First-principles data

Crystal, Space group, System, Functional, Remark, Result, experimental value
As1 P1 Se8 Ti2, C2/m, "(001) biaxial strain, ε = -3.6%", mBEEF, -, DOS near E_F (about ±0.4 eV) 0.308 states/eV per atom, -
Mn8 Ta1 Zr3, R3m, FM, SOGGA, -, DOS near E_F (about ±0.4 eV) 1.265 states/eV per atom; spin polarization around the Fermi energy 20.58 %; largest single-site spin moment (m_max) 0.863 Bohr magnetons, -
NiAu2, Cmcm, -, TM, doubtful, DOS near E_F (about ±0.4 eV) 1.094 states/eV per atom, -
ordered Ti2InSn2.5Ge0.5, Cm, -, AM05, -, DOS near E_F (about ±0.4 eV) 0.499 states/eV per atom, -
Ag2SiTe3, Cm, -, WC, -, DOS near E_F (about ±0.4 eV) 0.386 states/eV per atom, -
Cr1 Rh2 Sn1, I4/mmm, -, DFT-PBEsol, -, DOS near E_F (about ±0.4 eV) 0.570 states/eV per atom; largest single-site spin moment (m_max) 2.661 Bohr magnetons; spin-orbit-induced magnetic anisotropy energy (positive for an easy axis) -0.220 meV/atom; E_MCA/V (easy axis positive) -2.397 MJ/m³; M_orb for the most magnetic atomic species -0.002 Bohr magnetons, -
Ni3 O8 Ru1 Sr1, R-3m, -, DFT-r2SCAN, -, DOS near E_F (about ±0.4 eV) 0.315 states/eV per atom; spin polarization around the Fermi energy 29.96 %; largest single-site spin moment (m_max) 1.926 Bohr magnetons, -
MnN (manganese mononitride), I4/mmm, "(001) biaxial strain, ε = +2%", DFT (LDA), -, DOS near E_F (about ±0.4 eV) 0.698 states/eV per atom; largest single-site spin moment (m_max) 2.477 Bohr magnetons; spin-orbit-induced magnetic anisotropy energy (positive for an easy axis) 0.003 meV/atom; E_MCA/V (easy axis positive) 0.067 MJ/m³; M_orb for the most magnetic atomic species -0.001 Bohr magnetons; E(ε) − E(0) 10.03 meV/atom, "unstrained MnN (θ, tetragonally distorted rocksalt, I4/mmm): ordered moment 3.3 μB (for Mn, 298 K, neutron powder diffraction)"